Computed values

monoclinic RbYHg2F8 (No. 12) / r²SCAN / ΔE(VB1–VB2): 0.12 eV
rhombohedral NiIrTe6 (No. 148) / r²SCAN / Drude plasma frequency: 3.71 eV / Fermi velocity vF (rms): 4.78 ×10⁵ m/s / ρ·λ: 18.8 ×10⁻¹⁶ Ω m² / lowest Drude plasma frequency: 3.29 eV / ωp,max: 4.43 eV / ρ × λ (best axis): 14.0 ×10⁻¹⁶ Ω m²
triclinic CuGaCOCl4 (No. 2) / r²SCAN+rVV10 / ΔE(VB1–VB2): 0.00 eV
tetragonal LaNi4Au8 (No. 139) / r²SCAN / Ni quadrupolar coupling constant CQ (absolute value): 14.4 MHz / frequency of the uppermost Ni NQR line: 8.15 MHz
hexagonal MnGa2Al6 (No. 189) / r²SCAN / optical absorption per unit volume of a small spherical particle in water between 400 and 700 nm: 5.1 μm²/μm³ / optical absorption per unit volume of a small spherical particle in water between 700 and 1350 nm: 2.2 μm²/μm³
orthorhombic MgPt2Al5 (No. 71) / r²SCAN / absorptive part of the interband relative permittivity at 3 eV: 12 / absorptive part of the interband relative permittivity at 5 eV: 7.4
monoclinic Ti3CO (No. 15) / r²SCAN / optical reflectivity R at 450 nm: 51 % / optical reflectivity R at 550 nm: 55 % / optical reflectivity R at 633 nm: 57 % / optical reflectivity R at 650 nm: 57 %
orthorhombic LaPdSn2 (No. 63) / r²SCAN / optical absorption per unit volume of a small spherical particle in water between 400 and 700 nm: 17 μm²/μm³ / optical absorption per unit volume of a small spherical particle in water between 700 and 1350 nm: 6.6 μm²/μm³